largely disordered Lu₃Ta on an amorphous HfO₂ substrate, with 2 O/nm² at the interface was studied in r²SCAN (remark: a learned potential made the glass), where its work function of the separated electrode equals 3.306 eV and its unrelaxed interfacial separation energy per unit area equals 4.559 J m-2.
Within r²SCAN, AlCu on an amorphous Al₂O₃ substrate (remark: a learned potential made the glass) is found to have a work function of the separated electrode of 4.316 eV and an unrelaxed interfacial separation energy per unit area of 1.439 J m-2.
Within r²SCAN, crystalline Zr on an amorphous ZrO₂ substrate (remark: a learned potential made the glass) is found to have a work function of the separated electrode of 3.903 eV and an unrelaxed interfacial separation energy per unit area of 4.305 J m-2.
V3Pt on amorphous Al2O3 was studied in r²SCAN (remark: a learned potential made the glass), where its work function of the separated electrode equals 4.120 eV and its unrelaxed interfacial separation energy per unit area equals 2.494 J m-2.
crystalline Ta on an amorphous ZrO₂ substrate, with 4.5 O/nm² at the interface was studied in r²SCAN (remark: a learned potential made the glass), where its work function of the separated electrode equals 4.623 eV and its unrelaxed interfacial separation energy per unit area equals 3.678 J m-2.
crystalline TiWN₂ on an amorphous HfO₂ substrate, with 7 O/nm² at the interface was studied in r²SCAN (remark: a learned potential made the glass), where its work function of the separated electrode equals 6.257 eV.
Within r²SCAN, largely disordered Lu₃Nb on an amorphous ZrO₂ substrate (remark: a learned potential made the glass) is found to have a work function of the separated electrode of 3.152 eV and an unrelaxed interfacial separation energy per unit area of 5.255 J m-2.
Ir₃Ta on an amorphous HfSiO₄ substrate was studied in r²SCAN (remark: a learned potential made the glass), where its work function of the separated electrode equals 4.598 eV and its unrelaxed interfacial separation energy per unit area equals 1.699 J m-2.
Within r²SCAN, Re₃W on an amorphous ZrO₂ substrate (remark: a learned potential made the glass) is found to have a work function of the separated electrode of 4.509 eV and an unrelaxed interfacial separation energy per unit area of 3.072 J m-2.
Within r²SCAN, largely disordered Ir₃Pb on an amorphous ZrO₂ substrate (remark: a learned potential made the glass) is found to have a work function of the separated electrode of 4.337 eV and an unrelaxed interfacial separation energy per unit area of 1.004 J m-2.
crystalline NbC on an amorphous Al₂O₃ substrate, with 4.5 O/nm² at the interface was studied in r²SCAN (remark: a learned potential made the glass), where its work function of the separated electrode equals 4.911 eV.
Within r²SCAN, crystalline V₃ZrC₄ on an amorphous ZrO₂ substrate (remark: a learned potential made the glass) is found to have a work function of the separated electrode of 3.569 eV and an unrelaxed interfacial separation energy per unit area of 1.693 J m-2.
Within r²SCAN, crystalline Zr3WN4 on amorphous Al2O3 with 4.5 O/nm² between them (remark: a learned potential made the glass) is found to have a work function of the separated electrode of 5.151 eV.
crystalline Ru₃Hf on an amorphous ZrO₂ substrate was studied in r²SCAN (remark: a learned potential made the glass), where its work function of the separated electrode equals 4.014 eV and its unrelaxed interfacial separation energy per unit area equals 3.401 J m-2.
Within r²SCAN, largely disordered Hf₃Pt on an amorphous Al₂O₃ substrate (remark: a learned potential made the glass) is found to have a work function of the separated electrode of 3.655 eV and an unrelaxed interfacial separation energy per unit area of 4.198 J m-2.
W₃Sc on an amorphous HfO₂ substrate was studied in r²SCAN (remark: a learned potential made the glass), where its work function of the separated electrode equals 3.200 eV and its unrelaxed interfacial separation energy per unit area equals 3.675 J m-2.
Ir₃Ta on an amorphous Al₂O₃ substrate was studied in r²SCAN (remark: a learned potential made the glass), where its work function of the separated electrode equals 4.666 eV and its unrelaxed interfacial separation energy per unit area equals 2.207 J m-2.
Within r²SCAN, crystalline Re₃Ni on an amorphous ZrO₂ substrate, with 7 O/nm² at the interface (remark: a learned potential made the glass) is found to have a work function of the separated electrode of 5.990 eV and an unrelaxed interfacial separation energy per unit area of 2.181 J m-2.
Within r²SCAN, Zr3Ir on amorphous HfO2 (remark: a learned potential made the glass) is found to have a work function of the separated electrode of 3.413 eV and an unrelaxed interfacial separation energy per unit area of 3.608 J m-2.
Within r²SCAN, Fe on amorphous ZrO2 (remark: a learned potential made the glass) is found to have a work function of the separated electrode of 4.013 eV and an unrelaxed interfacial separation energy per unit area of 2.117 J m-2.
Within r²SCAN, Ba₃Lu on an amorphous Al₂O₃ substrate (remark: a learned potential made the glass) is found to have a work function of the separated electrode of 2.333 eV.
Within r²SCAN, largely disordered La3Mo on amorphous Al2O3 (remark: a learned potential made the glass) is found to have a work function of the separated electrode of 2.674 eV and an unrelaxed interfacial separation energy per unit area of 4.156 J m-2.
Within r²SCAN, BiNb on an amorphous HfO₂ substrate (remark: a learned potential made the glass) is found to have a work function of the separated electrode of 4.136 eV and an unrelaxed interfacial separation energy per unit area of 0.358 J m-2.
Within r²SCAN, crystalline V₃HfC₄ on an amorphous HfSiO₄ substrate, with 2 O/nm² at the interface (remark: a learned potential made the glass) is found to have a work function of the separated electrode of 4.951 eV and an unrelaxed interfacial separation energy per unit area of 1.803 J m-2.